Crystal & Space group & Method & Result \\
\hline
Sr$_2$Cu$_4$SnGe$_3$ & P$\bar{4}$m2 & DFT (r2SCAN) & plasma energy 5.40 eV; RMS Fermi velocity 7.62 ×10⁵ m/s; electrical resistivity times electron MFP 13.1 ×10⁻¹⁶ Ω m²; smallest principal plasma frequency 4.60 eV; ω$_p$,max 5.77 eV; figure of merit ρλ along the optimal transport axis 11.4 ×10⁻¹⁶ Ω m² \\
MgGa$_4$O$_7$ & C2/c & DFT (r2SCAN) & C$_{11}$ 179 GPa; C$_{12}$ 82.3 GPa; C$_{13}$ 80.7 GPa; C$_{22}$ 207 GPa; C$_{23}$ 110 GPa; C$_{33}$ 222 GPa \\